- Ti2Ge [P63/mmc]: PET-MAD-S 1.6 (machine-learned potential) mean atomic volume 15.7 A^3/atom
- SrCaB4C4 [I422, No. 97]: HSE06 mean atomic volume 11.3 A^3/atom
- Pd8Au [C2/m]: PBEsol mean atomic volume 14.8 A^3/atom
- SrMgC4 [C2/m]: PBEsol mean atomic volume 15.1 A^3/atom